DFT results

Crystal  System  Method  Remark  Activation energy for molecular desorption from the Arrhenius equation at 250 °C [eV]  log10 of the first-order rate constant for molecular desorption in s⁻¹ at 150 °C  log10 of the first-order rate constant for molecular desorption in s⁻¹ at 250 °C  log10 of the first-order rate constant for molecular desorption in s⁻¹ at 350 °C  log10 of the first-order rate constant for molecular desorption in s⁻¹ at 450 °C
bare amorphous HfO2  MoF6 adsorbed, 1.19 nm² cell  transition-state theory on HSE06-D3(BJ)//r²SCAN+rVV10  not checked against measurements; a lower, reacted state exists; includes a rearrangement of the surface; one patch of a glass that a learned potential made  2.89  -16.8  -10.2  -5.7  -2.5
low-cristobalite SiO2(101) carrying 4.9 Si-H moieties per nm²  bis(cyclopentadienyl)ruthenium adsorbed, lateral cell area: 1.63 nm²  transition-state theory on ωB97M-V//r²SCAN+rVV10  not checked against measurements  0.44  11.0  12.0  12.7  13.2